Computed values

Q: What does transition-state theory on rev-vdW-DF2//r2SCAN+rVV10 give for the reaction HfCl4 → HfCl3* + Cl* at a full inhibitor layer of acetic acid (bound by AcOH + OH* → C2H3O2* + H2O; 6.7 per nm²) on a-HfO2 with a surface OH coverage of 6.7 per nm² (1.19 nm² periodic slab, gas held at 10 Pa) (remark: not checked against measurements; from a constrained structure, not a true saddle; one patch of a glass that a learned potential made; other bonds change too; with estimated vibrations)?
A: The Arrhenius activation energy of the reaction from the adsorbed state (250 °C) is 4.52 eV, the log10 of the rate constant of the reaction from the adsorbed state in s⁻¹ (250 °C) is -30.5 and the log10 of the reaction probability per collision (250 °C) is -37.0.

Task: estimate the transition-state theory on r2SCAN+rVV10 result for the reaction N-H* + MoO2(acac)2 → N-MoO2(acac)* + Hacac (MoO2(acac)2 = bis(acetylacetonato)dioxomolybdenum) on amorphous Si3N4 with 4.3 NH2 and 4.3 NH per nm² (2.33 nm² cell, gas at 10 Pa) (remark: this method missed its lab check on sticking probabilities; a lower path may exist; its edge-sharing tetrahedra may be unusually reactive; one patch of a glass that a learned potential made; the slab has a lower form).
Answer: Arrhenius activation energy of the reaction from the adsorbed state (250 °C) 0.62 eV, log10 of the prefactor of the reaction from the adsorbed state in s⁻¹ (250 °C) 12.6, log10 of the rate constant of the reaction from the adsorbed state in s⁻¹ (250 °C) 6.6, log10 of the reverse rate constant in s⁻¹ (250 °C) 9.9 and log10 of the reaction probability per collision (250 °C) -2.2

Q: What does transition-state theory on r2SCAN+rVV10 give for the reaction [C4H9O3P]H* + HfCp2Me2 → [C4H9O3P]Hf(C5H5)2Me* + CH4 (HfCp2Me2 = bis(cyclopentadienyl)dimethylhafnium) at a full inhibitor layer of butylphosphonic acid (bound by BuPO3H2 + OH* → PC4H10O3* + H2O; 3.4 per nm²) on amorphous SiO2 with 4.1 OH per nm² (1.45 nm² cell, gas at 10 Pa) (remark: not checked against measurements; one patch of a glass that a learned potential made; the slab has a lower form; with estimated vibrations)?
A: The Arrhenius activation energy of the reaction from the adsorbed state (250 °C) is 0.51 eV, the log10 of the prefactor of the reaction from the adsorbed state in s⁻¹ (250 °C) is 12.3, the log10 of the rate constant of the reaction from the adsorbed state in s⁻¹ (250 °C) is 7.4, the log10 of the reverse rate constant in s⁻¹ (250 °C) is -4.9 and the log10 of the reaction probability per collision (250 °C) is -4.5.

Q: What does transition-state theory on optB88-vdW//r2SCAN+rVV10 give for the reaction [C6H6N]* + MoCl5 → Cl* + [C6H6N]MoCl4 at a full inhibitor layer of aniline (bound by aniline + OH* → C6H6N* + H2O; 4.5 per nm²) on a-Al2O3 with a surface OH coverage of 7.2 per nm² (1.11 nm² periodic slab, gas held at 10 Pa) (remark: not checked against measurements; a higher saddle may lie on the way; from a constrained structure, not a true saddle; one patch of a glass that a learned potential made; the constraint may raise the top; the slab has a lower form; with estimated vibrations)?
A: The Arrhenius activation energy of the reaction from the adsorbed state (400 °C) is 2.69 eV, the log10 of the rate constant of the reaction from the adsorbed state in s⁻¹ (400 °C) is -9.8 and the log10 of the reaction probability per collision (400 °C) is -21.8.

Q: What does transition-state theory on rev-vdW-DF2//r2SCAN+rVV10 give for the reaction [C6H6N]* + SiH2I2 → I* + [C6H6N]SiH2I at a full inhibitor layer of aniline (bound by aniline → C6H6N* + ½ H2; 5.4 per nm²), less one molecule per cell, on Cu(111) (clean surface) (1.48 nm² periodic slab, gas held at 10 Pa) (remark: not checked against measurements; from a constrained structure, not a true saddle; the top may be a constrained point on the way into the layer; with estimated vibrations)?
A: The Arrhenius activation energy of the reaction from the adsorbed state (400 °C) is 1.06 eV, the log10 of the rate constant of the reaction from the adsorbed state in s⁻¹ (400 °C) is 6.2, the log10 of the reverse rate constant in s⁻¹ (400 °C) is -7.9 and the log10 of the reaction probability per collision (400 °C) is -9.1.

Task: estimate the transition-state theory on r2SCAN+rVV10 result for the reaction CoCp(CO)2 → Co(C5H5)(CO)* + CO* (CoCp(CO)2 = dicarbonyl(cyclopentadienyl)cobalt) at a full inhibitor layer of bis(dimethylamino)dimethylsilane (bound by SiMe2(NMe2)2 → SiC6H17N2* + ½ H2; 1.9 per nm²) on Ru(0001) (clean surface) (1.57 nm² periodic slab, gas held at 10 Pa) (remark: not checked against measurements; from a constrained structure, not a true saddle; the inhibitors move aside, over an unknown barrier; the rate leaves out the wait in a deeper state, so may be far too fast; the top may be a constrained point on the way into the layer; with estimated vibrations).
Answer: Arrhenius activation energy of the reaction from the adsorbed state (250 °C) 0.27 eV, log10 of the prefactor of the reaction from the adsorbed state in s⁻¹ (250 °C) 12.1, log10 of the rate constant of the reaction from the adsorbed state in s⁻¹ (250 °C) 9.4, log10 of the reverse rate constant in s⁻¹ (250 °C) -11.3 and log10 of the reaction probability per collision (250 °C) -3.7

Q: What does transition-state theory on rev-vdW-DF2//r2SCAN+rVV10 give for the reaction Mo(cht)(CO)3 → Mo(cht)(CO)3* (between the inhibitors; Mo(cht)(CO)3 = tricarbonyl(cycloheptatriene)molybdenum) at a full inhibitor layer of 3-hexyne (bound by hexyne → C6H9* + ½ H2; 3.4 per nm²), less one molecule per cell, on W(110) (clean surface) (1.48 nm² periodic slab, gas held at 10 Pa) (remark: not checked against measurements; from a constrained structure, not a true saddle; the top may be a constrained point on the way into the layer; with estimated vibrations)?
A: The Arrhenius activation energy of the reaction from the adsorbed state (250 °C) is 0.61 eV, the log10 of the rate constant of the reaction from the adsorbed state in s⁻¹ (250 °C) is 7.6, the log10 of the reverse rate constant in s⁻¹ (250 °C) is -15.2 and the log10 of the reaction probability per collision (250 °C) is -6.9.

Task: estimate the transition-state theory on rev-vdW-DF2//r2SCAN+rVV10 result for the reaction Si-H* + MoCl5 → Si-Cl* + MoHCl4 on Si(100)-(2×1) with two H per dimer, one on each dimer atom (1.18 nm² periodic slab, gas held at 10 Pa) (remark: this method missed its lab check on sticking probabilities).
Answer: Arrhenius activation energy of the reaction from the adsorbed state (250 °C) 0.64 eV, log10 of the rate constant of the reaction from the adsorbed state in s⁻¹ (250 °C) 5.9, log10 of the reverse rate constant in s⁻¹ (250 °C) 8.2 and log10 of the reaction probability per collision (250 °C) -4.7

Task: estimate the transition-state theory on optB88-vdW//r2SCAN+rVV10 result for the reaction [C4H9S]* + Ru(tmm)(CO)3 → [C4H9S]Ru(tmm)(CO)2* + CO (Ru(tmm)(CO)3 = tricarbonyl(trimethylenemethane)ruthenium) at a full inhibitor layer of butanethiol (bound by BuSH → C4H9S* + ½ H2; 5.6 per nm²) on clean TiN(100) surface (1.78 nm² periodic slab, gas held at 10 Pa) (remark: not checked against measurements; from a constrained structure, not a true saddle; its electronic state is in doubt; the reference layer relaxed to a lower form; with estimated vibrations).
Answer: Arrhenius activation energy of the reaction from the adsorbed state (250 °C) 5.03 eV and log10 of the rate constant of the reaction from the adsorbed state in s⁻¹ (250 °C) -37.2

Q: What does transition-state theory on r2SCAN+rVV10 give for the reaction Hf(NMe2)4 → C8H23HfN4* + H* (by C-H scission; Hf(NMe2)4 = tetrakis(dimethylamido)hafnium) at a full inhibitor layer of acetic acid (bound by AcOH → C2H3O* + O* + ½ H2; 3.9 per nm²) on Mo(110) (clean surface) (1.54 nm² periodic slab, gas held at 10 Pa) (remark: not checked against measurements; with estimated vibrations)?
A: The Arrhenius activation energy of the reaction from the adsorbed state (250 °C) is 0.70 eV, the log10 of the prefactor of the reaction from the adsorbed state in s⁻¹ (250 °C) is 9.1, the log10 of the rate constant of the reaction from the adsorbed state in s⁻¹ (250 °C) is 2.3 and the log10 of the reaction probability per collision (250 °C) is -8.8.

Task: estimate the transition-state theory on HSE06-D3(BJ)//r2SCAN+rVV10 result for the reaction O-H* + HfCl4 → O-HfCl3* + HCl at a full inhibitor layer of aniline (bound by aniline + OH* → C6H6N* + H2O; 4.2 per nm²), less one molecule per cell, on OH-covered Cu2O(100) (5.6 bridging OH per nm²), a model for native Cu oxide (1.43 nm² periodic slab, gas held at 10 Pa) (remark: not checked against measurements; with estimated vibrations).
Answer: Arrhenius activation energy of the reaction from the adsorbed state (250 °C) 0.82 eV, log10 of the rate constant of the reaction from the adsorbed state in s⁻¹ (250 °C) 5.3, log10 of the reverse rate constant in s⁻¹ (250 °C) 11.7 and log10 of the reaction probability per collision (250 °C) 0.0